transition-state theory on HSE06-D3(BJ)//r2SCAN+rVV10 predicts that HfCl4 adsorbed on a full inhibitor layer of acetic acid (bound by AcOH + OH* → C2H3O2* + H2O; 3.4 per nm²), less one molecule per cell, on a-SiO$_{2}$ with an OH site density of 4.1 sites/nm² (1.45 nm² periodic slab model) (remark: not checked against measurements; one patch of a glass that a learned potential made; the slab has a lower form; with estimated vibrations) has an Arrhenius E$_{des}$ for intact molecular desorption at 250 °C of 1.24 eV, a common logarithm of k$_{des}$ in s⁻¹ for the molecularly adsorbed species leaving intact at 150 °C of 3.0, a common logarithm of k$_{des}$ in s⁻¹ for the molecularly adsorbed species leaving intact at 250 °C of 5.8 and a common logarithm of k$_{des}$ in s⁻¹ for the molecularly adsorbed species leaving intact at 350 °C of 7.7.